Calculated properties

Al2SiO4(OH)2 [Pnma] / LAK / length of lattice vector a 8.973 Å / lattice constant b 8.558 Å / unit cell dimension c 4.686 Å
bixbyite indium oxide [#206] / DFT (LDA) (remark: of the electrons alone, at long wavelengths) / refractive index (RI) 2.19 / linear birefringence 0.000; vs experiment: refractive index = 2.043 (single crystal, at 800 nm)